Computed values

zinc-blende GaP (F-43m), vacancy of P next to interstitial H, charge +1, spin 1/2, about Cs symmetry, nucleus: H with 1 Ga at 1.60 Å, part of the defect, 2.79 Å from the atom with the most spin by PBEsol on HSE06 geometries (remark: this charge is never the stable one) → isotropic component of the ¹H hyperfine tensor 46.9 MHz, T(¹H) (A∥ = A_iso + 2T) 4.95 MHz, spin density integrated over the atom's Voronoi cell 0.106 electrons
rutile SnO2 (P42/mnm), Ga on Sn's site next to interstitial H, charge +1, spin 1/2, about C1 symmetry, nucleus: H with 1 O at 0.98 Å, part of the defect, 2.45 Å from the atom with the most spin by PBEsol on HSE06 geometries → isotropic component of the ¹H hyperfine tensor 0.84 MHz, T(¹H) (A∥ = A_iso + 2T) 2.30 MHz, spin density integrated over the atom's Voronoi cell 0.001 electrons
α-Al2O3 (R-3c), Ca on the Al site adjacent to a H interstitial defect, charge +2, spin 1, about C1 symmetry, nucleus: H with 1 O at 0.99 Å, part of the defect, 6.44 Å from the atom with the most spin by r2SCAN on HSE06 geometries → isotropic component of the ¹H hyperfine tensor 0.14 MHz, T(¹H) (A∥ = A_iso + 2T) 0.47 MHz, spin density integrated over the atom's Voronoi cell 0.000 electrons
BN (F-43m), H interstitial defect adjacent to a H interstitial defect, charge +1, spin 1/2, about C3v symmetry, nucleus: H with 1 B at 1.31 Å, part of the defect and with the most spin by HSE (remark: this charge is never the stable one) → isotropic component of the ¹H hyperfine tensor 885 MHz, T(¹H) (A∥ = A_iso + 2T) 28.0 MHz, spin density integrated over the atom's Voronoi cell 0.337 electrons, integrated s spin density inside the atomic PAW sphere 0.219 electrons, p-projected spin magnetization within the atom's PAW sphere 0.014 electrons
monoclinic HfO2, Ta on the Hf site adjacent to a H interstitial defect, charge -1, spin 1/2, about C1 symmetry, nucleus: H with 1 Ta at 1.79 Å and 1 Hf at 2.18 Å, part of the defect, 1.79 Å from the atom with the most spin by PBEsol on HSE06 geometries → isotropic component of the ¹H hyperfine tensor -16.7 MHz, T(¹H) (A∥ = A_iso + 2T) 5.86 MHz, spin density integrated over the atom's Voronoi cell 0.005 electrons
zinc-blende Si0.5Ge0.5, Ga on the Si site adjacent to a H interstitial defect, an ordered alloy, charge -1, spin 1/2, about Cs symmetry, nucleus: H with 1 Si at 1.58 Å and 1 Ge at 1.72 Å, part of the defect, 1.58 Å from the atom with the most spin by PBEsol on HSE06 geometries (remark: this charge is never the stable one; probably depends on the cell's size) → isotropic component of the ¹H hyperfine tensor -11.8 MHz, T(¹H) (A∥ = A_iso + 2T) 5.30 MHz, spin density integrated over the atom's Voronoi cell 0.038 electrons
3C-SiC, P on the Si site adjacent to a H interstitial defect, 3C polytype, charge +1, spin 1/2, about C3v symmetry, nucleus: H with 1 C at 1.09 Å and 1 P at 1.72 Å, part of the defect, 1.72 Å from the atom with the most spin by r2SCAN on HSE06 geometries (remark: this charge is never the stable one) → isotropic component of the ¹H hyperfine tensor -15.6 MHz, T(¹H) (A∥ = A_iso + 2T) 14.0 MHz, spin density integrated over the atom's Voronoi cell 0.041 electrons
ordered Hf0.5Zr0.5O2 (Pc), La on the Hf site adjacent to a H interstitial defect, polar orthorhombic phase, Hf and Zr in alternate (001) planes, charge +1, spin 1/2, about C1 symmetry, nucleus: H with 1 O at 0.98 Å, 1 Zr at 2.41 Å, 1 Hf at 2.47 Å and 1 La at 2.92 Å, part of the defect, 5.01 Å from the atom with the most spin by PBEsol on HSE06 geometries (remark: a lower, rearranged state exists) → isotropic component of the ¹H hyperfine tensor 0.01 MHz, T(¹H) (A∥ = A_iso + 2T) 0.43 MHz, spin density integrated over the atom's Voronoi cell 0.000 electrons
cubic Y2O3 (Ia-3), Hf on Y's site next to interstitial H, charge +1, spin 1/2, on the Y site with 6 O at a mean 2.28 Å, about C1 symmetry, nucleus: H with 6 O at 2.38 to 2.59 Å and 4 Y at 2.41 to 2.49 Å, part of the defect and with the most spin by HSE (remark: this charge is never the stable one) → isotropic component of the ¹H hyperfine tensor 1124 MHz, T(¹H) (A∥ = A_iso + 2T) 1.09 MHz, spin density integrated over the atom's Voronoi cell 0.624 electrons, integrated s spin density inside the atomic PAW sphere 0.301 electrons
zircon-type HfSiO4, Ti on the Hf site adjacent to a H interstitial defect, charge 0, spin 1/2, about C1 symmetry, nucleus: H with 1 O at 0.98 Å, part of the defect, 2.42 Å from the atom with the most spin by HSE → isotropic component of the ¹H hyperfine tensor 1.93 MHz, T(¹H) (A∥ = A_iso + 2T) 5.99 MHz, spin density integrated over the atom's Voronoi cell 0.009 electrons